Calculated properties

Within DFT (PBE), a (010) slab of lanthanum yttrium oxide in C2/m, no. 12 (7.6 Å slab) is found to have a calculated E<sub>gap</sub> of 2.79 eV.